DFT results

| Compound | Symmetry | Method | Remark | Excess enthalpy over a mechanical mixture of R-3m Pb2SnBr6 and R-3m Pb2GeBr6 [meV atom⁻¹] |
|---|---|---|---|---|
| monoclinic Pb4SnGeBr12 | C2/m | r2SCAN0+SOC | doubtful: it includes the strain energy of another functional's geometry | -0.851 |